Computed values

We ran r2SCAN+rVV10//rev-vdW-DF2 on CH3C adlayer on the W(110) surface (lateral cell area: 1.14 nm²) and found that its E_form per adsorbate (mean, 0.9 nm⁻², reference states CH4(g), H2(g)) is 0.41 eV, its E_form per adsorbate (mean, 3.5 nm⁻², reference states CH4(g), H2(g)) is 0.38 eV, its E_form per adsorbate (mean, 5.3 nm⁻², reference states CH4(g), H2(g)) is 0.65 eV, its E_form per adsorbate (mean, 7.0 nm⁻², reference states CH4(g), H2(g)) is 0.74 eV, its E_form per adsorbate (mean, 8.8 nm⁻², reference states CH4(g), H2(g)) is 0.98 eV and its E_form per adsorbate (mean, 9.7 nm⁻², reference states CH4(g), H2(g)) is 1.14 eV.
We ran DFT-PBEsol on the band of the antisymmetric Si-H stretch of SiH2 bonded to Si (one mode per cell) at the reacting site after the step Si2H6(g) → Si2H5* + H* (at the two atoms of one dimer (bare Si and bare Si)) on pristine Si(001)(2×1) (A_cell = 2.4 nm²) (remark: not checked against measurements; the product may have lower forms) and found that its IR intensity per cell from the dynamic dipole normal to the surface is 14 km/mol.
When the gas-phase oxidative addition Ir(acac)(CO) + Si2H6 → Ir(SiH3)2(acac)(CO) (acac: acetylacetonate) is calculated with ωB97X-D3(BJ), the entropy of reaction at 298 K and 1 bar is -171.5 J/(mol K) and the ΣZPE(products) − ΣZPE(reactants) is 7.8 kJ/mol.
We ran ωB97M-V//ωB97X-D3(BJ) on the gas-phase dissociative electron attachment e⁻ + Hf(NH2)2 → Hf(NH2) + NH2⁻ (remark: not checked against measurements; the spin-orbit correction may lower a closed shell slightly too much) and found that its thermochemical threshold Eth(0 K) is 3.75 eV.
When a freestanding ZrO2 membrane with (110) faces and 2 cation layers, derived from the tetragonal P42/nmc polymorph (indexed using lattice constants 3.6 × 3.6 × 5.2 Å, uncoated, symmetry-restricted variable-cell relaxation in plane, as-cut area basis) is calculated with r2SCAN+rVV10 (remark: not checked against measurements; the film left that phase as it relaxed, and what it became depends on the search), the lower principal in-plane strain from the bulk's lattice (positive if tensile) is -13.17 %, the higher principal in-plane strain from the bulk's lattice (positive if tensile) is -11.1 % and the energy gained by relaxing the in-plane lattice is 445.7 meV per cation.
We ran HSE06 on r2SCAN geometries on an O atom (bonded to 2 In and 2 Zn; 2.92 Å from the defect) at interstitial H (charge -1; as a hydroxyl; nearest metals Zn at 2.4 Å, Zn at 2.4 Å, Zn at 2.5 Å, Ga at 2.8 Å and In at 3.0 Å) in amorphous In-Ga-Zn oxide (In:Ga:Zn = 1:1:2) (remark: such values missed their lab check; a learned potential made the glass; it may ionize in a larger cell; metals trap two of the electrons, and in HSE06 such forms are almost never as stable as charge +1) and found that its ¹⁷O quadrupole coupling C_Q (eQV_zz/h) is 2.98 MHz.
When the nearest metal to an H on metal at interstitial H (charge -1) in amorphous In-Ga-Zn-O (In:Ga:Zn = 1:3:2) is calculated with HSE06 on r2SCAN geometries (remark: such values missed their lab check; a learned potential made the glass; some sites aren't minima in HSE06; some sites include a lasting rearrangement of the glass; most sites probably have a lower form), the magnitude of the ⁶⁷Zn quadrupole coupling constant C_Q, averaged over 10 sites where the metal is Zn is 23.3 MHz, the ⁶⁷Zn NMR quadrupolar coupling magnitude abs(C_Q), lowest of 10 Zn sites is 6.6 MHz, the unsigned ⁶⁷Zn QCC (C_Q), max. over 10 Zn sites is 36.2 MHz and the variability (1 SD) in the magnitude of the ⁶⁷Zn QCC (C_Q) across 10 Zn-occupied sites is 8.4 MHz.
We ran LAK on r2SCAN geometries on Ge (Fd-3m) with Ga on 0.463% of the Ge sites (2.0×10²⁰ cm⁻³) (periodic array of neutral dopants, at the undoped r2SCAN lattice, no spin-orbit coupling, conduction band edge taken at L) (remark: the same calculation in HSE06 missed its lab check) and found that its absorption-edge blueshift of the pristine host in the rigid-band approximation (RBA) at equivalent hole doping is 0.282 eV, its optical effective mass m*_opt (undoped host, rigid bands, same hole concentration) is 0.268 m_0 and its rigid-band unscreened plasma energy of the pristine host at equal hole density is 1.02 eV.
We ran HSE06+D3(BJ)//r2SCAN+rVV10 on a single W adatom on β-Si3N4(10-10) with 4.5 NH2 and 4.5 NH per nm² (unreacted with the surface) (remark: the same calculation in r2SCAN+rVV10 missed its lab check; may include a change of the surface itself; rests on an intact structure that is metastable against reacting with the surface) and found that its adsorption energy relative to the isolated gas-phase atom (positive = exothermic) is 1.21 eV.
We ran hybrid DFT (HSE06) on AlN in the B4 (wurtzite) structure (stress-free, single domain) and found that its C11 is 407 GPa, its C12 is 141 GPa, its C13 is 109 GPa, its C33 is 381 GPa and its C44 is 123 GPa.
We ran HSE06 on r2SCAN geometries on an O atom (bonded to 2 Ga and 1 Zn; 3.45 Å from the defect) at interstitial H (charge +1; as a hydroxyl; nearest metals Zn at 2.5 Å, Ga at 2.5 Å, Zn at 2.5 Å, Ga at 2.7 Å and Zn at 3.0 Å) in low-density amorphous structure of InGaZnO4 at 5.53 grams per cubic centimetre (remark: such values missed their lab check; a learned potential made the glass) and found that its ¹⁷O quadrupole coupling C_Q (eQV_zz/h) is 5.60 MHz.
When the initial uptake of bis(cyclopentadienyl)cobalt with no inhibitor on bare W(110) versus amorphous SiO2 with 4.1 OH per nm² (precursor at 10 Pa) is calculated with transition-state theory on r2SCAN+rVV10 (no better than guessing on published processes) (remark: this method missed its lab check on sticking probabilities; first steps on ideal surfaces, not a film's selectivity; one patch of a glass that a learned potential made; the slab has a lower form; this approach missed its lab check on selectivity; uptake on W(110) may be too high), the log10 uptake rate on W(110) minus log10 uptake rate on SiO2 at 150 °C is 5.8, the log10 uptake rate on W(110) minus log10 uptake rate on SiO2 at 250 °C is 5.3 and the log10 uptake rate on W(110) minus log10 uptake rate on SiO2 at 350 °C is 5.2.
We ran DD-r2SCAN on a N-on-O substitution in rhombohedral lanthanum aluminium oxide (most stable configuration of each charge state) (remark: rough, as the host's stress is far from linear; not checked against measurements) and found that its pressure coefficient of ε(+3/0) − EV is -23 meV/GPa and its d[EC − ε(+3/0)]/dP is 15 meV/GPa.
We ran DFT (r2SCAN) on the Σ13 (001) twist grain boundary in fcc Cu and found that its shortest Cu–Cu interatomic distance is 2.33 Å.
We ran r2SCAN+rVV10 on an N atom (bonded to 2 H, and to 2 Mo of the surface) of intact adsorbed NH2 on Mo(110), with half a layer of O in threefold hollows (2×1) (coverage 0.89 per nm²) and found that its nitrogen–hydrogen bond length is 1.02 Å, its adsorbate–substrate bond distance d(N–Mo) is 2.17 Å and its vertical offset Δz from the highest non-H atom of the pre-adsorption surface is 0.5 Å.
We ran harmonic transition-state theory on rev-vdW-DF2 on the reaction CHCHCHCHCHO* + O* → CHCHCHCHCO* + OH* on the Rh(111) surface (remark: this method missed its lab check on barriers; a lower path, on which other bonds change too, may exist) and found that its log10 of the forward rate constant in s⁻¹ at 200 °C, per site at unit coverages is -2.7, its log10 of the forward rate constant in s⁻¹ at 300 °C, per site at unit coverages is 0.2, its log10 of the forward rate constant in s⁻¹ at 400 °C, per site at unit coverages is 2.2 and its log10 of the backward rate constant in site⁻¹ s⁻¹ at 300 °C and unit coverages is -1.8.